First-principles data

Pt₂Mn in #139 was studied in r2SCAN, where its largest atomic magnetic moment equals 3.93 Bohr magnetons, its saturation magnetization equals 0.00 T, its absolute spin polarisation at the Fermi level equals 0.00 % and its min(E_non-FM) − E_FM equals -152 meV per magnetic atom. Within r2SCAN+rVV10, CrIn₂Te₆ in #15 is found to have a mean atomic volume of 32.6 Å³/atom. Within r2SCAN+U, PtNi₂O₄ in #65 is found to have a mass density of 8.20 g/cm^3 and a ΔE vs. competing phases of 28 meV atom⁻¹. Within r2SCAN, Ti₈C₄N₃ in #12 is found to have a mean atomic volume of 10.4 Å³/atom.